DFT results

Crystal  Symmetry  Method  Principal component of the electric field gradient at the manganese site [×10²¹ V/m²]  Asymmetry parameter of the electric field gradient at Mn  Magnitude of C$_{Q}$(Mn) [MHz]  Highest pure quadrupole resonance frequency of manganese [MHz]  Principal component of the electric field gradient at the cobalt site [×10²¹ V/m²]  Asymmetry parameter of the electric field gradient at Co
MnCoB  Fmmm, No. 69  r²SCAN  3.95  0.40  31.6  9.19  1.18  0.62